DFT results

r2SCAN gives β-Ga2O3 (C2/m) with 8.33% Hf occupancy of the Ga sublattice (N_Hf = 3.2×10²¹ cm⁻³) (periodic array of neutral dopants, site beside 6 O, at the undoped r2SCAN lattice, no spin-orbit coupling) (remark: not checked against measurements) a change in VBM energy due to doping, with the host atom cores as reference of -0.150 eV, a spectral weight PKm(k) of the valence band edge state of 92 %, an atom-projected weight of Hf at the valence band edge EV of 0.2 %, a ΔEC on doping (host-core aligned) of 0.083 eV, an unfolded weight at the conduction band edge Ec of 95 % and a hafnium character of the conduction band edge of 2.2 %. LAK on r²SCAN geometries gives 1.5×10²¹ cm⁻³ Sb-doped Si3Ge (P-4m2 host, Si-site dopant fraction 4.17%) (ordered alloy, periodic array of neutral dopants, site beside 2 Si and 2 Ge, at the undoped r2SCAN lattice, site symmetry mm2, no spin-orbit coupling) (remark: not checked against measurements; another form is close in energy, and other methods may prefer it) a change in VBM energy due to doping, with the host atom cores as reference of -0.073 eV, a spectral weight PKm(k) of the valence band edge state of 99 %, an atom-projected weight of Sb at the valence band edge EV of 6.0 %, a ΔEC on doping (host-core aligned) of -0.103 eV, an unfolded weight at the conduction band edge Ec of 99 % and an antimony character of the conduction band edge of 5.7 %. LAK on r²SCAN geometries predicts that GaAs (F-43m) with C on 3.12% of the As sites (6.9×10²⁰ cm⁻³) (periodic array of neutral dopants, at the undoped r2SCAN lattice, no spin-orbit coupling) (remark: not checked against measurements) has a change in VBM energy due to doping, with the host atom cores as reference of 0.037 eV, a spectral weight PKm(k) of the valence band edge state of 98 %, an atom-projected weight of C at the valence band edge EV of 1.8 %, a ΔEC on doping (host-core aligned) of -0.171 eV, an unfolded weight at the conduction band edge Ec of 77 % and a carbon character of the conduction band edge of 3.8 %. TASK on r²SCAN geometries predicts that N-doped SiGe (F-43m, 3.7×10²⁰ cm⁻³, 1.56% of Si sites substituted) (ordered alloy, periodic array of neutral dopants, at the undoped r2SCAN lattice, no spin-orbit coupling) (remark: not checked against measurements) has a change in VBM energy due to doping, with the host atom cores as reference of -0.027 eV, a spectral weight PKm(k) of the valence band edge state of 97 %, an atom-projected weight of N at the valence band edge EV of 0.9 %, a ΔEC on doping (host-core aligned) of 0.014 eV, an unfolded weight at the conduction band edge Ec of 79 % and a nitrogen character of the conduction band edge of 2.0 %. TASK on r²SCAN geometries gives the P-4m2 phase of Si3Ge with tellurium substituted for 2.08% of its germanium atoms (2.5×10²⁰ dopants per cm³) (ordered alloy, periodic array of neutral dopants, at the undoped r2SCAN lattice, no spin-orbit coupling) (remark: not checked against measurements; its carriers are neither clearly free nor bound) a change in VBM energy due to doping, with the host atom cores as reference of -0.026 eV, a spectral weight PKm(k) of the valence band edge state of 98 % and an atom-projected weight of Te at the valence band edge EV of 0.6 %. r2SCAN predicts that R3m InGaZnO4 with Al substituted for 4% of the In atoms (4.9×10²⁰ cm⁻³) (crystal with Ga and Zn in separate layers, periodic array of neutral dopants, at the undoped r2SCAN lattice, no spin-orbit coupling) (remark: not checked against measurements) has a change in VBM energy due to doping, with the host atom cores as reference of 0.001 eV, a spectral weight PKm(k) of the valence band edge state of 99 %, an atom-projected weight of Al at the valence band edge EV of 0.0 %, a ΔEC on doping (host-core aligned) of 0.006 eV, an unfolded weight at the conduction band edge Ec of 100 % and an aluminum character of the conduction band edge of 0.4 %. r2SCAN gives 3C-SiC (space group F-43m) doped with 1.5×10²¹ cm⁻³ Sb occupying 3.12% of the C sites (periodic array of neutral dopants, at the undoped r2SCAN lattice, no spin-orbit coupling) (remark: not checked against measurements) a change in VBM energy due to doping, with the host atom cores as reference of 0.402 eV, a spectral weight PKm(k) of the valence band edge state of 54 %, an atom-projected weight of Sb at the valence band edge EV of 26 %, a ΔEC on doping (host-core aligned) of -0.117 eV, an unfolded weight at the conduction band edge Ec of 97 % and an antimony character of the conduction band edge of 4.5 %. LAK on r²SCAN geometries gives P63mc ZnO containing 2.6×10²¹ cm⁻³ of Ga_Zn substitutional defects (6.25% of Zn sites) (periodic array of neutral dopants, at the undoped r2SCAN lattice, no spin-orbit coupling) (remark: not checked against measurements) a change in VBM energy due to doping, with the host atom cores as reference of -0.035 eV, a spectral weight PKm(k) of the valence band edge state of 81 %, an atom-projected weight of Ga at the valence band edge EV of 0.1 %, a ΔEC on doping (host-core aligned) of -0.206 eV, an unfolded weight at the conduction band edge Ec of 97 % and a gallium character of the conduction band edge of 6.2 %. HSE06 on r²SCAN geometries gives InGaZnO4:W (R3m, 25% substitution on the In site, [W] = 3.1×10²¹ cm⁻³) (crystal with Ga and Zn in separate layers, periodic array of neutral dopants, at the undoped r2SCAN lattice, no spin-orbit coupling) (remark: not checked against measurements; dopant states pin the Fermi level, so the carrier count is an estimate) a change in VBM energy due to doping, with the host atom cores as reference of -0.029 eV, a spectral weight PKm(k) of the valence band edge state of 98 %, an atom-projected weight of W at the valence band edge EV of 0.2 %, an energy of the minority-spin valence band edge relative to the majority-spin edge of 0.009 eV, a ΔEC on doping (host-core aligned) of 0.269 eV and an unfolded weight at the conduction band edge Ec of 65 %. TASK on r²SCAN geometries gives β-Ga2O3 (C2/m) with 4.17% Sb occupancy of the Ga sublattice (N_Sb = 1.6×10²¹ cm⁻³) (periodic array of neutral dopants, site beside 6 O, at the undoped r2SCAN lattice, site symmetry m, no spin-orbit coupling) (remark: not checked against measurements; another form is close in energy, and other methods may prefer it) a change in VBM energy due to doping, with the host atom cores as reference of -0.026 eV, a spectral weight PKm(k) of the valence band edge state of 94 % and an atom-projected weight of Sb at the valence band edge EV of 0.3 %. r²SCAN on r²SCAN+rVV10 geometries gives Nb-doped 2H-WSe2 (P63/mmc) with 4.17% of W sites substituted (6.7×10²⁰ cm⁻³) (bulk layered crystal, periodic array of neutral dopants, at the undoped r2SCAN+rVV10 lattice, no spin-orbit coupling) (remark: not checked against measurements) a change in VBM energy due to doping, with the host atom cores as reference of 0.068 eV, a spectral weight PKm(k) of the valence band edge state of 97 %, an atom-projected weight of Nb at the valence band edge EV of 4.2 %, a ΔEC on doping (host-core aligned) of 0.032 eV, an unfolded weight at the conduction band edge Ec of 98 % and a niobium character of the conduction band edge of 0.8 %. r2SCAN predicts that 4H-SiC (P63mc) with As on 6.25% of the Si sites (3.0×10²¹ cm⁻³) (periodic array of neutral dopants, site beside 4 C (quasi-cubic), at the undoped r2SCAN lattice, site symmetry 3m, no spin-orbit coupling) (remark: not checked against measurements; another form is close in energy, and other methods may prefer it) has a change in VBM energy due to doping, with the host atom cores as reference of -0.088 eV, a spectral weight PKm(k) of the valence band edge state of 97 %, an atom-projected weight of As at the valence band edge EV of 0.8 %, a ΔEC on doping (host-core aligned) of -0.147 eV, an unfolded weight at the conduction band edge Ec of 98 % and an arsenic character of the conduction band edge of 9.1 %. HSE06 on r²SCAN geometries predicts that Bi-doped GaAs (F-43m, 6.9×10²⁰ cm⁻³, 3.12% of As sites substituted) (periodic array of neutral dopants, at the undoped r2SCAN lattice, no spin-orbit coupling) (remark: not checked against measurements) has a change in VBM energy due to doping, with the host atom cores as reference of 0.085 eV, a spectral weight PKm(k) of the valence band edge state of 95 %, an atom-projected weight of Bi at the valence band edge EV of 6.9 %, a ΔEC on doping (host-core aligned) of 0.014 eV, an unfolded weight at the conduction band edge Ec of 95 % and a bismuth character of the conduction band edge of 0.7 %. r2SCAN gives SiGe (F-43m) with Sn on 0.926% of the Ge sites (2.2×10²⁰ cm⁻³) (ordered alloy, periodic array of neutral dopants, at the undoped r2SCAN lattice, no spin-orbit coupling) (remark: not checked against measurements) a change in VBM energy due to doping, with the host atom cores as reference of 0.007 eV, a spectral weight PKm(k) of the valence band edge state of 100 %, an atom-projected weight of Sn at the valence band edge EV of 0.9 %, a ΔEC on doping (host-core aligned) of 0.001 eV, an unfolded weight at the conduction band edge Ec of 100 % and a tin character of the conduction band edge of 0.6 %. TASK on r²SCAN geometries predicts that Si-doped InAs (F-43m, 6.6×10²⁰ cm⁻³, 3.7% of In sites substituted) (periodic array of neutral dopants, at the undoped r2SCAN+rVV10 lattice, no spin-orbit coupling) (remark: not checked against measurements) has a change in VBM energy due to doping, with the host atom cores as reference of -0.059 eV, a spectral weight PKm(k) of the valence band edge state of 96 %, an atom-projected weight of Si at the valence band edge EV of 0.2 %, a ΔEC on doping (host-core aligned) of -0.189 eV, an unfolded weight at the conduction band edge Ec of 91 % and a silicon character of the conduction band edge of 4.3 %. HSE06 on r²SCAN geometries gives 4H-SiC (P63mc) with Sb on 2.08% of the C sites (1.0×10²¹ cm⁻³) (periodic array of neutral dopants, site beside 4 Si (hexagonal), at the undoped r2SCAN lattice, site symmetry 3m, no spin-orbit coupling) (remark: not checked against measurements; another form is close in energy, and other methods may prefer it) a change in VBM energy due to doping, with the host atom cores as reference of 0.251 eV, a spectral weight PKm(k) of the valence band edge state of 63 %, an atom-projected weight of Sb at the valence band edge EV of 22 %, a ΔEC on doping (host-core aligned) of -0.131 eV, an unfolded weight at the conduction band edge Ec of 97 % and an antimony character of the conduction band edge of 3.5 %. r2SCAN predicts that InAs (F-43m) with B on 3.12% of the In sites (5.6×10²⁰ cm⁻³) (periodic array of neutral dopants, at the undoped r2SCAN+rVV10 lattice, no spin-orbit coupling) (remark: not checked against measurements) has a change in VBM energy due to doping, with the host atom cores as reference of -0.006 eV, a spectral weight PKm(k) of the valence band edge state of 95 %, an atom-projected weight of B at the valence band edge EV of 0.3 %, a ΔEC on doping (host-core aligned) of -0.120 eV, an unfolded weight at the conduction band edge Ec of 94 % and a boron character of the conduction band edge of 2.2 %. r2SCAN predicts that Cl-doped β-Ga2O3 (C2/m, 1.11% of O sites substituted, 6.3×10²⁰ cm⁻³) (periodic array of neutral dopants, site beside 3 Ga (1 of them tetrahedral), at the undoped r2SCAN lattice, no spin-orbit coupling) (remark: not checked against measurements) has a change in VBM energy due to doping, with the host atom cores as reference of -0.005 eV, a spectral weight PKm(k) of the valence band edge state of 98 %, an atom-projected weight of Cl at the valence band edge EV of 0.6 %, a ΔEC on doping (host-core aligned) of -0.005 eV, an unfolded weight at the conduction band edge Ec of 99 % and a chlorine character of the conduction band edge of 0.5 %. HSE06 on r²SCAN geometries gives Tl-doped Ge (Fd-3m, 3.12 at.% substitutional Tl, 1.4×10²¹ cm⁻³) (periodic array of neutral dopants, at the undoped r2SCAN lattice, no spin-orbit coupling, conduction band edge taken at L) (remark: not checked against measurements) a change in VBM energy due to doping, with the host atom cores as reference of 0.270 eV, a spectral weight PKm(k) of the valence band edge state of 89 %, an atom-projected weight of Tl at the valence band edge EV of 6.3 %, a ΔEC on doping (host-core aligned) of 0.088 eV, an unfolded weight at the conduction band edge Ec of 93 % and a thallium character of the conduction band edge of 2.0 %. LAK on r²SCAN geometries gives 3C-SiC (space group F-43m) doped with 1.5×10²¹ cm⁻³ As occupying 3.12% of the C sites (periodic array of neutral dopants, at the undoped r2SCAN lattice, no spin-orbit coupling) (remark: not checked against measurements) a change in VBM energy due to doping, with the host atom cores as reference of 0.061 eV, a spectral weight PKm(k) of the valence band edge state of 91 %, an atom-projected weight of As at the valence band edge EV of 7.4 %, a ΔEC on doping (host-core aligned) of -0.155 eV, an unfolded weight at the conduction band edge Ec of 99 % and an arsenic character of the conduction band edge of 2.4 %. TASK on r²SCAN geometries gives P6_3mc ZnO with a substitutional Al_Zn concentration of 8.8×10²⁰ cm⁻³ (2.08% of Zn sites) (periodic array of neutral dopants, at the undoped r2SCAN lattice, no spin-orbit coupling) (remark: not checked against measurements) a change in VBM energy due to doping, with the host atom cores as reference of -0.033 eV, a spectral weight PKm(k) of the valence band edge state of 92 %, an atom-projected weight of Al at the valence band edge EV of 0.0 %, a ΔEC on doping (host-core aligned) of -0.059 eV, an unfolded weight at the conduction band edge Ec of 100 % and an aluminum character of the conduction band edge of 0.6 %. LAK on r²SCAN geometries predicts that As-substituted 3C-SiC (F-43m, 1.56% of the C sublattice, dopant concentration 7.6×10²⁰ cm⁻³) (periodic array of neutral dopants, at the undoped r2SCAN lattice, no spin-orbit coupling) (remark: not checked against measurements) has a change in VBM energy due to doping, with the host atom cores as reference of 0.028 eV, a spectral weight PKm(k) of the valence band edge state of 94 %, an atom-projected weight of As at the valence band edge EV of 4.4 %, a ΔEC on doping (host-core aligned) of -0.090 eV, an unfolded weight at the conduction band edge Ec of 99 % and an arsenic character of the conduction band edge of 1.4 %. LAK on r²SCAN geometries predicts that InGaZnO4 (R3m) with Al on 4% of the Zn sites (4.9×10²⁰ cm⁻³) (crystal with Ga and Zn in separate layers, periodic array of neutral dopants, at the undoped r2SCAN lattice, no spin-orbit coupling) (remark: not checked against measurements) has a change in VBM energy due to doping, with the host atom cores as reference of -0.027 eV, a spectral weight PKm(k) of the valence band edge state of 88 %, an atom-projected weight of Al at the valence band edge EV of 0.0 %, a ΔEC on doping (host-core aligned) of -0.015 eV, an unfolded weight at the conduction band edge Ec of 100 % and an aluminum character of the conduction band edge of 0.3 %. r2SCAN predicts that SnO2:Hf (P42/mnm, 3.12% of Sn sites, [Hf] = 8.6×10²⁰ cm⁻³) (periodic array of neutral dopants, at the undoped r2SCAN lattice, no spin-orbit coupling) (remark: not checked against measurements) has a change in VBM energy due to doping, with the host atom cores as reference of 0.000 eV, a spectral weight PKm(k) of the valence band edge state of 100 %, an atom-projected weight of Hf at the valence band edge EV of 0.0 %, a ΔEC on doping (host-core aligned) of 0.117 eV, an unfolded weight at the conduction band edge Ec of 97 % and a hafnium character of the conduction band edge of 0.6 %. TASK on r²SCAN geometries predicts that Ge (Fd-3m) with C on 0.781% of the Ge sites (3.4×10²⁰ cm⁻³) (periodic array of neutral dopants, at the undoped r2SCAN lattice, no spin-orbit coupling, conduction band edge taken at L) (remark: not checked against measurements) has a change in VBM energy due to doping, with the host atom cores as reference of -0.010 eV, a spectral weight PKm(k) of the valence band edge state of 98 %, an atom-projected weight of C at the valence band edge EV of 0.6 %, a ΔEC on doping (host-core aligned) of -0.070 eV, an unfolded weight at the conduction band edge Ec of 90 % and a carbon character of the conduction band edge of 1.0 %. HSE06 on r²SCAN geometries predicts that cubic In2O3 (space group Ia-3) in which Hf replaces 3.12% of the In atoms (9.5×10²⁰ cm⁻³) (periodic array of neutral dopants, site beside 6 O, at the undoped r2SCAN lattice, site symmetry 2, no spin-orbit coupling) (remark: not checked against measurements; another form is close in energy, and other methods may prefer it) has a change in VBM energy due to doping, with the host atom cores as reference of -0.049 eV, a spectral weight PKm(k) of the valence band edge state of 94 %, an atom-projected weight of Hf at the valence band edge EV of 0.0 %, a ΔEC on doping (host-core aligned) of -0.056 eV, an unfolded weight at the conduction band edge Ec of 99 % and a hafnium character of the conduction band edge of 0.8 %. r2SCAN predicts that SnO2:Mo (P42/mnm, 3.12% of Sn sites, [Mo] = 8.6×10²⁰ cm⁻³) (periodic array of neutral dopants, at the undoped r2SCAN lattice, no spin-orbit coupling) (remark: not checked against measurements; dopant states pin the Fermi level, so the carrier count is an estimate) has a change in VBM energy due to doping, with the host atom cores as reference of -0.004 eV, a spectral weight PKm(k) of the valence band edge state of 100 %, an atom-projected weight of Mo at the valence band edge EV of 0.0 %, an energy of the minority-spin valence band edge relative to the majority-spin edge of 0.004 eV, a ΔEC on doping (host-core aligned) of 0.107 eV and an unfolded weight at the conduction band edge Ec of 96 %. LAK on r²SCAN geometries predicts that 3C-SiC (F-43m) with As on 0.926% of the C sites (4.5×10²⁰ cm⁻³) (periodic array of neutral dopants, at the undoped r2SCAN lattice, no spin-orbit coupling) (remark: not checked against measurements) has a change in VBM energy due to doping, with the host atom cores as reference of 0.009 eV, a spectral weight PKm(k) of the valence band edge state of 97 %, an atom-projected weight of As at the valence band edge EV of 1.9 %, a ΔEC on doping (host-core aligned) of -0.058 eV, an unfolded weight at the conduction band edge Ec of 99 % and an arsenic character of the conduction band edge of 0.9 %. HSE06 on r²SCAN geometries predicts that ZnO (P63mc) with Lu on 6.25% of the Zn sites (2.6×10²¹ cm⁻³) (periodic array of neutral dopants, at the undoped r2SCAN lattice, no spin-orbit coupling) (remark: not checked against measurements) has a change in VBM energy due to doping, with the host atom cores as reference of -0.029 eV, a spectral weight PKm(k) of the valence band edge state of 78 %, an atom-projected weight of Lu at the valence band edge EV of 0.2 %, a ΔEC on doping (host-core aligned) of -0.265 eV, an unfolded weight at the conduction band edge Ec of 98 % and a lutetium character of the conduction band edge of 4.2 %. HSE06 on r²SCAN geometries predicts that SnO2 (P42/mnm) with Ce on 3.12% of the Sn sites (8.6×10²⁰ cm⁻³) (periodic array of neutral dopants, at the undoped r2SCAN lattice, no spin-orbit coupling) (remark: not checked against measurements) has a change in VBM energy due to doping, with the host atom cores as reference of -0.004 eV, a spectral weight PKm(k) of the valence band edge state of 99 %, an atom-projected weight of Ce at the valence band edge EV of 0.0 %, a ΔEC on doping (host-core aligned) of 0.184 eV, an unfolded weight at the conduction band edge Ec of 93 % and a cerium character of the conduction band edge of 0.3 %. r2SCAN predicts that InGaZnO4 (R3m) with Mg on 25% of the Zn sites (3.1×10²¹ cm⁻³) (crystal with Ga and Zn in separate layers, periodic array of neutral dopants, at the undoped r2SCAN lattice, no spin-orbit coupling) (remark: not checked against measurements) has a change in VBM energy due to doping, with the host atom cores as reference of -0.176 eV, a spectral weight PKm(k) of the valence band edge state of 83 %, an atom-projected weight of Mg at the valence band edge EV of 0.4 %, a ΔEC on doping (host-core aligned) of 0.085 eV, an unfolded weight at the conduction band edge Ec of 99 % and a magnesium character of the conduction band edge of 0.9 %. HSE06 on r²SCAN geometries predicts that In2O3 (Ia-3) with Ge on 6.25% of the In sites (1.9×10²¹ cm⁻³) (periodic array of neutral dopants, site beside 6 O, at the undoped r2SCAN lattice, site symmetry -3, no spin-orbit coupling) (remark: not checked against measurements; another form is close in energy, and other methods may prefer it) has a change in VBM energy due to doping, with the host atom cores as reference of -0.038 eV, a spectral weight PKm(k) of the valence band edge state of 89 %, an atom-projected weight of Ge at the valence band edge EV of 0.2 %, a ΔEC on doping (host-core aligned) of -0.356 eV, an unfolded weight at the conduction band edge Ec of 96 % and a germanium character of the conduction band edge of 4.4 %.